Formula & Space group & Theory & Remark & Energy of mixing ΔE_mix (reference states: CaIn₂O₄ and CaIn₂S₄, both in space group Fd3̄m) [meV atom⁻¹] \\
\hline
Ca₂In₄S₅O₃ & Cm & r²SCAN & doubtful: the cell and its end members may not have kept one structure & 62.77 \\